Simulation summary

According to RPBE//rev-vdW-DF2, the reaction MoH2Cp2* → MoH2(Cp)* + (Cp)* on Mo(110) precovered with 11.4 H per nm² (1.75 nm² cell) (remark: the top lies below the separated reactants or products) has an apparent activation energy relative to the gas-phase reactant of -1.05 eV. At the rev-vdW-DF2 level, the reaction RuCp2* → Ru(cyclo[CCHCHCHCH])(Cp)* + H* on Ru(0001) precovered with 5.0 O per nm² (1.59 nm² cell) (remark: this method missed its lab check on clean surfaces' barriers; any barrier to entering the layer is left out) shows an apparent activation energy relative to the gas-phase reactant of -0.74 eV.